Calculated properties

Q: What does PW6B95-D3(BJ)//ωB97X-D3(BJ) give for the gas-phase reaction between MoOF4 and SiH4 yielding the addition product MoH(SiH3O)F4 (remark: not checked against measurements)?
A: The enthalpy of reaction at 298 K is 38.8 kJ mol⁻¹.

Q: What does PBE0-D3(BJ)//ωB97X-D3(BJ) give for the gas-phase reaction SiCl3(CH2CH2CH3) + Si(OH)(OSiH3)3 → SiCl2(OH)(CH2CH2CH3) + SiCl(OSiH3)3 (second reactant: a molecular model of a lone silanol; surface modeled: silica) (remark: not checked against measurements)?
A: The enthalpy of reaction at 298 K is -3.0 kJ mol⁻¹.

Task: estimate the PW6B95-D3(BJ)//ωB97X-D3(BJ) result for the gas-phase ligand exchange PtF6 + AlCl3 → PtClF5 + AlCl2F (remark: not checked against measurements; strong spin-orbit coupling is left out).
Answer: enthalpy of reaction at 298 K -108.1 kJ mol⁻¹

Q: What does r²SCAN-D4//PBE0-D3(BJ) give for the gas-phase reaction In(OtBu)3 → In(OH)(OtBu)2 + Me2C=CH2 (remark: not checked against measurements)?
A: The reaction enthalpy at 298 K is 69.5 kJ mol⁻¹.

Task: estimate the PBE0-D3(BJ) result for the gas-phase reaction SbEt3 + H2O → SbEt2(OH) + C2H6 (remark: not checked against measurements).
Answer: reaction enthalpy at 298 K -37.6 kJ mol⁻¹ and reaction entropy at a temperature of 298 K and a pressure of 1 bar 13 J/(mol K)

Task: estimate the CCSD(T)//PBE0-D3(BJ) result for the gas-phase reaction SiHCl3 + HF → SiHFCl2 + HCl.
Answer: reaction enthalpy at 298 K -51.6 kJ mol⁻¹

Task: estimate the ωB97M-V//PBE0-D3(BJ) result for the gas-phase reaction CHF3 → CHF2 + F (remark: not checked against measurements).
Answer: reaction enthalpy at 298 K 530.1 kJ mol⁻¹

Q: What does PBE0-D3(BJ)//ωB97X-D3(BJ) give for the gas-phase ligand exchange TiI4 + SiH(CH3)3 → TiHI3 + SiI(CH3)3 (remark: not checked against measurements)?
A: The enthalpy of reaction at 298 K is 73.1 kJ mol⁻¹.

Task: estimate the PW6B95-D3(BJ)//ωB97X-D3(BJ) (ωB97X-V for some structures) result for the gas-phase oxidative addition MoCp(CO)(NO) + SiH2Cl2 → MoH(SiHCl2)Cp(CO)(NO) (remark: the same calculation in ωB97M-V missed its lab check on transition metals' reaction enthalpies; the bond is only partly broken in the product).
Answer: enthalpy of reaction at 298 K -171.8 kJ mol⁻¹

Task: estimate the CCSD(T)//PBE0-D3(BJ) result for the gas-phase reaction Ti(OEt)4 + H2 → TiH(OEt)3 + EtOH (remark: not checked against measurements).
Answer: reaction enthalpy at 298 K 142.3 kJ mol⁻¹

Q: What does PBE0-D3(BJ)//ωB97X-D3(BJ) give for the metathesis reaction AlH(CH3)2 + Zn(C2H5)2 → Al(C2H5)(CH3)2 + ZnH(C2H5) in the gas phase (remark: not checked against measurements)?
A: The enthalpy of reaction at 298 K is -19.3 kJ mol⁻¹.

Q: What does PBE0-D3(BJ)//ωB97X-D3(BJ) give for the gas-phase ligand exchange Ni(CH2CHCH2)Cp + AlH3 → NiH(CH2CHCH2) + AlH2Cp (remark: not checked against measurements)?
A: The enthalpy of reaction at 298 K is 109.0 kJ mol⁻¹.

Q: What does ωB97M(2)//PBE0-D3(BJ) give for the gas-phase reaction SiCl3(NHiPr) → SiCl3(NH2) + propene (remark: not checked against measurements)?
A: The reaction enthalpy at 298 K is 75.9 kJ mol⁻¹.

Task: estimate the ωB97M-V//ωB97X-D3(BJ) result for the gas-phase abstraction Rh(acac)(cod) + H → Rh(CH3C(O)CHC(CH2)O)(cod) + H2 (acac: acetylacetonate, cod: 1,5-cyclooctadiene) (remark: this method missed its lab check on transition metals' reaction enthalpies).
Answer: enthalpy of reaction at 298 K -35.5 kJ mol⁻¹, Gibbs free energy of reaction at 100 °C and 1 bar -42.7 kJ mol⁻¹, Gibbs free energy of reaction at 200 °C and 1 bar -45.1 kJ mol⁻¹, Gibbs free energy of reaction at 300 °C and 1 bar -47.8 kJ mol⁻¹ and Gibbs free energy of reaction at 400 °C and 1 bar -50.5 kJ mol⁻¹

Task: estimate the r²SCAN-D4//PBE0-D3(BJ) result for the gas-phase reaction CH2CHCHCH2 → CH2CCCH2 + H2 (remark: not checked against measurements).
Answer: reaction enthalpy at 298 K 197.9 kJ mol⁻¹

Q: What does r²SCAN-D4//PBE0-D3(BJ) give for the gas-phase reaction GaMe2Cl + H2O → GaMeCl(OH) + CH4 (remark: not checked against measurements)?
A: The reaction enthalpy at 298 K is -75.7 kJ mol⁻¹.